Calculated properties

Lu3BiSb2 (space group P-3m1) was studied in r²SCAN, where its V/N equals 29 Å³ per atom.